Simulation summary

CaHg4F12 in I4/mmm | r2SCAN | volume: 18.0 Å³/atom
CeO6Rb3Y2 in C2/m, no. 12 | r2SCAN+U | volume: 17.8 Å³/atom
IrZn4 in Im-3m | r2SCAN | volume: 18.6 Å³/atom
ScIrGa4 in Cmcm | r2SCAN | volume: 17.0 Å³/atom
LaInAl3 in Imma | r2SCAN | volume: 22.2 Å³/atom
Sc2AgSi2 in P4/mbm | r2SCAN | volume: 17.8 Å³/atom
C17H12BrN3O6 in P-1, no. 2 | r2SCAN+rVV10 | volume: 10.2 Å³/atom
IrSi2Ta2 in C2/m, no. 12 | r2SCAN | volume: 15.1 Å³/atom
CsHo(SeO4)2 in P-3 | r2SCAN | volume: 19.1 Å³/atom
F8LaLi2Np in I-4, no. 82 | r2SCAN | volume: 13.6 Å³/atom
Sc2FeCoGa4 in Pm | r2SCAN | volume: 15.7 Å³/atom
Ag2Al4Mg3 in C2/m, no. 12 | r2SCAN | volume: 18.9 Å³/atom
Al2Mo3W3 in R32, no. 155 | r2SCAN | volume: 15.2 Å³/atom
FeK2NpO6 in Fm-3m, no. 225 | r2SCAN+U | volume: 13.3 Å³/atom
In3TaTi4 in I4/mmm, no. 139 | r2SCAN | volume: 18.4 Å³/atom
Fe2Ir3Rh4 in C2/m, no. 12 | r2SCAN | volume: 13.6 Å³/atom